{"formula": "reaction [Y(C3H2O4)(H2O)5]⁺(aq) ⇌ [Y(C3H2O4)(OH)(H2O)4](aq) + H⁺(aq)", "case": "ligand, in any protonation state: malonate", "xc": "PBE0-D3(BJ)/SMD//B3LYP-D4 with no outer waters and a literature proton hydration energy", "remark": "the same calculation in ωB97M-V/SMD missed its lab check; the method's mean absolute error on like measurements is 4.1 log units", "pK_a at 25 °C": 11.2}
{"formula": "the aqueous equilibrium [B(C2H4NO2)(OH)2] + H2O ⇌ [B(C2H4NO2)(OH)3]⁻ + H⁺", "case": "ligand, in any protonation state: glycinate", "xc": "ωB97M-V/SMD//B3LYP-D4 with 12 explicit outer waters plus a DLPNO-CCSD(T) correction found without them", "remark": "the same calculation in ωB97M-V/SMD missed its lab check; the method's mean absolute error on like measurements is 1.9 log units", "pK_a at 25 °C": 8.0}
{"formula": "ionization equilibrium [Te(C3H2O4)(OH)5]⁻ ⇌ H⁺ + [TeO(C3H2O4)(OH)4]²⁻ in water", "case": "ligand, in any protonation state: malonate", "xc": "ωB97M-V/SMD//B3LYP-D4 with 12 explicit outer waters plus a DLPNO-CCSD(T) correction found without them", "remark": "the same calculation in ωB97M-V/SMD missed its lab check; the method's mean absolute error on like measurements is 1.9 log units", "pK_a at 25 °C": 6.2}
{"formula": "the aqueous equilibrium [Ru(HSO4)(H2O)5]⁺ ⇌ [Ru(SO4)(H2O)5] + H⁺", "case": "ligand, in any protonation state: sulfate", "xc": "ωB97M-V/C-PCM//B3LYP-D4 with no outer waters and a literature proton hydration energy", "remark": "the same calculation in ωB97M-V/SMD missed its lab check; a structure keeps a stray imaginary mode", "pK_a at 25 °C": -5.6}
{"formula": "conversion of aqueous [Au(C2H7NO)(H2O)3]³⁺ into [Au(C2H6NO)(H2O)2]²⁺, H2O and H⁺", "case": "ligand, in any protonation state: ethanolamine", "xc": "ωB97M-V/SMD//B3LYP-D4 with 12 explicit outer waters", "remark": "this method missed its lab check; the method's mean absolute error on like measurements is 1.6 log units", "pK_a at 25 °C": -5.4, "standard Gibbs free energy of reaction at 25 °C [kJ mol⁻¹]": -30.6}
{"formula": "reaction [Ca(C2H7O7P2)(H2O)5]⁺(aq) ⇌ [Ca(C2H6O7P2)(H2O)5](aq) + H⁺(aq)", "case": "ligand, in any protonation state: 1-hydroxyethane-1,1-diphosphonate", "xc": "LC-ωPBE-D3(BJ)/SMD//B3LYP-D4 with no outer waters and a literature proton hydration energy", "remark": "the same calculation in ωB97M-V/SMD missed its lab check; the method's mean absolute error on like measurements is 4.1 log units", "pK_a at 25 °C": 1.3}
{"formula": "aqueous H⁺ dissociation ([Cd(C4H4O6)(H2O)5] = [Cd(C4H4O6)(OH)(H2O)2]⁻ + 2 H2O + H⁺)", "case": "ligand, in any protonation state: L-tartrate", "xc": "ωB97M-V/SMD//B3LYP-D4 with no outer waters and a literature proton hydration energy", "remark": "this method missed its lab check; the method's mean absolute error on like measurements is 4.1 log units", "pK_a at 25 °C": 8.8, "standard Gibbs free energy of reaction at 25 °C [kJ mol⁻¹]": 50.3}
{"formula": "protolytic equilibrium [Hg(C3H3O4)(OH)(H2O)2] ⇌ H⁺ + [Hg(C3H2O4)(OH)(H2O)]⁻ + H2O in aqueous medium", "case": "ligand, in any protonation state: malonate", "xc": "ωB97M-V/C-PCM//B3LYP-D4 with no outer waters and a literature proton hydration energy", "remark": "the same calculation in ωB97M-V/SMD missed its lab check", "pK_a at 25 °C": 3.9}
{"formula": "[SnCl2(H2O)] = [SnCl2(OH)]⁻ + H⁺ in aqueous solution", "xc": "ωB97M-V/SMD//B3LYP-D4 with 12 explicit outer waters plus a DLPNO-CCSD(T) correction found without them", "remark": "the same calculation in ωB97M-V/SMD missed its lab check; the method's mean absolute error on like measurements is 1.9 log units", "pK_a at 25 °C": 4.0}
{"formula": "dissociation of aqueous [Pd(C2H8N2)(H2O)2]²⁺ into [Pd(C2H8N2)(OH)(H2O)]⁺ and H⁺", "case": "ligand, in any protonation state: ethylenediamine", "xc": "ωB97M-V/SMD//B3LYP-D4 with no outer waters and a literature proton hydration energy", "remark": "this method missed its lab check; the method's mean absolute error on like measurements is 4.1 log units", "pK_a at 25 °C": 3.0, "standard Gibbs free energy of reaction at 25 °C [kJ mol⁻¹]": 17.1}
{"formula": "protolytic equilibrium [Mg(C6H4O2)(H2O)4] ⇌ H⁺ + [Mg(C6H4O2)(OH)(H2O)2]⁻ + H2O in aqueous medium", "case": "ligand, in any protonation state: catecholate", "xc": "PBE0-D3(BJ)/SMD//B3LYP-D4 with no outer waters and a literature proton hydration energy", "remark": "the same calculation in ωB97M-V/SMD missed its lab check; the method's mean absolute error on like measurements is 4.1 log units", "pK_a at 25 °C": 15.5}
{"formula": "H⁺ release from aqueous [Pb(C2H3O2)(H2O)3]⁺ with elimination of H2O to form dissolved [Pb(C2H3O2)(OH)(H2O)]", "case": "ligand, in any protonation state: acetate", "xc": "ωB97M-V/SMD//B3LYP-D4 with 12 explicit outer waters plus a DLPNO-CCSD(T) correction found without them", "remark": "the same calculation in ωB97M-V/SMD missed its lab check; the method's mean absolute error on like measurements is 1.9 log units", "pK_a at 25 °C": 7.1}
{"formula": "reaction [Ba(H3SiO4)(H2O)8]⁺(aq) ⇌ [Ba(H2SiO4)(H2O)8](aq) + H⁺(aq)", "case": "ligand, in any protonation state: silicate", "xc": "ωB97M-V/C-PCM//B3LYP-D4 with no outer waters and a literature proton hydration energy", "remark": "the same calculation in ωB97M-V/SMD missed its lab check", "pK_a at 25 °C": 15.9}
{"formula": "aqueous H⁺ dissociation ([Ba(C3H2O4)(H2O)8] = [Ba(C3H2O4)(OH)(H2O)5]⁻ + 2 H2O + H⁺)", "case": "ligand, in any protonation state: malonate", "xc": "PBE0-D3(BJ)/SMD//B3LYP-D4 with no outer waters and a literature proton hydration energy", "remark": "the same calculation in ωB97M-V/SMD missed its lab check; the method's mean absolute error on like measurements is 4.1 log units", "pK_a at 25 °C": 17.8}
{"formula": "the aqueous equilibrium [Ge(C2H4NO2)2(OH)2] + H2O ⇌ [Ge(C2H4NO2)2(OH)3]⁻ + H⁺", "case": "ligand, in any protonation state: glycinate", "xc": "PBE0-D3(BJ)/SMD//B3LYP-D4 with 12 explicit outer waters", "remark": "the same calculation in ωB97M-V/SMD missed its lab check; the method's mean absolute error on like measurements is 2.2 log units", "pK_a at 25 °C": 10.2}
{"formula": "aqueous equilibrium [Co(C10H12N2O8)(H2O)]²⁻ ⇌ [Co(C10H12N2O8)(OH)]³⁻ + H⁺", "case": "ligand, in any protonation state: ethylenediaminetetraacetate", "xc": "PBE0-D3(BJ)/SMD//B3LYP-D4 with 12 explicit outer waters", "remark": "the same calculation in ωB97M-V/SMD missed its lab check; the method's mean absolute error on like measurements is 2.2 log units", "pK_a at 25 °C": 12.4}
{"formula": "the aqueous equilibrium [La(C2O4)(H2O)7]⁺ ⇌ [La(C2O4)(OH)(H2O)5] + H2O + H⁺", "case": "ligand, in any protonation state: oxalate", "xc": "r²SCAN-D4/SMD//B3LYP-D4 with no outer waters and a literature proton hydration energy", "remark": "the same calculation in ωB97M-V/SMD missed its lab check; the method's mean absolute error on like measurements is 4.0 log units", "pK_a at 25 °C": 14.0}
{"formula": "[Sn(C6H4O2)(OH)2(H2O)2] = [Sn(C6H4O2)(OH)3(H2O)]⁻ + H⁺ in aqueous solution", "case": "ligand, in any protonation state: catecholate", "xc": "ωB97M-V/SMD//B3LYP-D4 with no outer waters and a literature proton hydration energy", "remark": "this method missed its lab check; the method's mean absolute error on like measurements is 4.1 log units", "pK_a at 25 °C": 0.8, "standard Gibbs free energy of reaction at 25 °C [kJ mol⁻¹]": 4.8}
{"formula": "[Ta(H3SiO4)2(OH)3(H2O)] = [Ta(H3SiO4)2(OH)4]⁻ + H⁺ in aqueous solution", "case": "ligand, in any protonation state: silicate", "xc": "r²SCAN-D4/SMD//B3LYP-D4 with no outer waters and a literature proton hydration energy", "remark": "the same calculation in ωB97M-V/SMD missed its lab check; the method's mean absolute error on like measurements is 4.0 log units", "pK_a at 25 °C": 2.9}
{"formula": "C4H6O5(aq) ⇌ H⁺(aq) + C4H5O5⁻(aq)", "case": "ligand, in any protonation state: L-malate", "xc": "LC-ωPBE-D3(BJ)/SMD//B3LYP-D4 with no outer waters and a literature proton hydration energy", "remark": "the same calculation in ωB97M-V/SMD missed its lab check; the method's mean absolute error on like measurements is 3.8 log units", "pK_a at 25 °C": 5.5}
{"formula": "[Fe(C2O4)(H2O)4] = [Fe(C2O4)(OH)(H2O)3]⁻ + H⁺ in aqueous solution", "case": "ligand, in any protonation state: oxalate", "xc": "ωB97M-V/SMD//B3LYP-D4 with 12 explicit outer waters", "remark": "this method missed its lab check; the method's mean absolute error on like measurements is 1.6 log units", "pK_a at 25 °C": 7.5, "standard Gibbs free energy of reaction at 25 °C [kJ mol⁻¹]": 42.9}
{"formula": "conversion of aqueous [Ce(C2H6O7P2)(H2O)7]²⁺ to [Ce(C2H6O7P2)(OH)(H2O)5]⁺ and H⁺ accompanied by loss of one H2O", "case": "ligand, in any protonation state: 1-hydroxyethane-1,1-diphosphonate", "xc": "PBE0-D3(BJ)/SMD//B3LYP-D4 with no outer waters and a literature proton hydration energy", "remark": "the same calculation in ωB97M-V/SMD missed its lab check; the method's mean absolute error on like measurements is 4.1 log units", "pK_a at 25 °C": -3.1}
{"formula": "uptake of one H2O molecule by [Ru(C3H2O4)(H2O)4](aq) yielding [Ru(C3H2O4)(OH)(H2O)4]⁻(aq) plus H⁺(aq)", "case": "ligand, in any protonation state: malonate", "xc": "r²SCAN-D4/SMD//B3LYP-D4 with 12 explicit outer waters", "remark": "the same calculation in ωB97M-V/SMD missed its lab check; the method's mean absolute error on like measurements is 2.6 log units", "pK_a at 25 °C": 11.3}
{"formula": "H⁺ release from aqueous [Cd(C2HO4)(H2O)5]⁺ with elimination of H2O to form dissolved [Cd(C2O4)(H2O)4]", "case": "ligand, in any protonation state: oxalate", "xc": "ωB97M-V/SMD//B3LYP-D4 with 12 explicit outer waters plus a DLPNO-CCSD(T) correction found without them", "remark": "the same calculation in ωB97M-V/SMD missed its lab check; the method's mean absolute error on like measurements is 1.9 log units", "pK_a at 25 °C": 0.2}
{"formula": "aqueous equilibrium [Sc(SO4)(H2O)5]⁺ + H2O ⇌ [Sc(SO4)(OH)(H2O)5] + H⁺", "case": "ligand, in any protonation state: sulfate", "xc": "LC-ωPBE-D3(BJ)/SMD//B3LYP-D4 with no outer waters and a literature proton hydration energy", "remark": "the same calculation in ωB97M-V/SMD missed its lab check; the method's mean absolute error on like measurements is 4.1 log units", "pK_a at 25 °C": 8.6}
{"formula": "the aqueous equilibrium [Co(C2H3O2)(H2O)5]²⁺ ⇌ [Co(C2H3O2)(OH)(H2O)4]⁺ + H⁺", "case": "ligand, in any protonation state: acetate", "xc": "ωB97M-V/C-PCM//B3LYP-D4 with no outer waters and a literature proton hydration energy", "remark": "the same calculation in ωB97M-V/SMD missed its lab check", "pK_a at 25 °C": -8.0}
{"formula": "the aqueous equilibrium [Bi(C2O4)(H2O)6]⁺ ⇌ [Bi(C2O4)(OH)(H2O)3] + 2 H2O + H⁺", "case": "ligand, in any protonation state: oxalate", "xc": "ωB97M-V/SMD//B3LYP-D4 with no outer waters and a literature proton hydration energy", "remark": "this method missed its lab check; the method's mean absolute error on like measurements is 4.1 log units", "pK_a at 25 °C": -2.2, "standard Gibbs free energy of reaction at 25 °C [kJ mol⁻¹]": -12.6}
{"formula": "the aqueous equilibrium [Bi(C2H8NO)(OH)(H2O)5]³⁺ ⇌ [Bi(C2H7NO)(OH)(H2O)3]²⁺ + 2 H2O + H⁺", "case": "ligand, in any protonation state: ethanolamine", "xc": "PBE0-D3(BJ)/SMD//B3LYP-D4 with 12 explicit outer waters", "remark": "the same calculation in ωB97M-V/SMD missed its lab check; the method's mean absolute error on like measurements is 2.2 log units", "pK_a at 25 °C": 1.1}
{"formula": "the aqueous equilibrium [Ti(C6H5O2)(OH)(H2O)4]²⁺ ⇌ [Ti(C6H4O2)(OH)(H2O)4]⁺ + H⁺", "case": "ligand, in any protonation state: catecholate", "xc": "LC-ωPBE-D3(BJ)/SMD//B3LYP-D4 with no outer waters and a literature proton hydration energy", "remark": "the same calculation in ωB97M-V/SMD missed its lab check; the method's mean absolute error on like measurements is 4.1 log units", "pK_a at 25 °C": -1.7}
{"formula": "the aqueous equilibrium [Au(C2H5NO2)(OH)(H2O)2]²⁺ ⇌ [Au(C2H4NO2)(OH)(H2O)]⁺ + H2O + H⁺", "case": "ligand, in any protonation state: glycinate", "xc": "r²SCAN-D4/SMD//B3LYP-D4 with no outer waters and a literature proton hydration energy", "remark": "the same calculation in ωB97M-V/SMD missed its lab check; the method's mean absolute error on like measurements is 4.0 log units", "pK_a at 25 °C": -11.3}
{"formula": "protolytic equilibrium [FeCl2(H2O)4] ⇌ H⁺ + [FeCl2(OH)(H2O)2]⁻ + H2O in aqueous medium", "xc": "PBE0-D3(BJ)/SMD//B3LYP-D4 with no outer waters and a literature proton hydration energy", "remark": "the same calculation in ωB97M-V/SMD missed its lab check; the method's mean absolute error on like measurements is 4.1 log units", "pK_a at 25 °C": 8.3}
{"formula": "proton dissociation step [Bi(C2H8N2)(H2O)5]^3+ <=> [Bi(C2H8N2)(OH)(H2O)4]^2+ + H^+ in water", "case": "ligand, in any protonation state: ethylenediamine", "xc": "ωB97M-V/SMD//B3LYP-D4 with 12 explicit outer waters plus a DLPNO-CCSD(T) correction found without them", "remark": "the same calculation in ωB97M-V/SMD missed its lab check; the method's mean absolute error on like measurements is 1.9 log units", "pK_a at 25 °C": -0.8}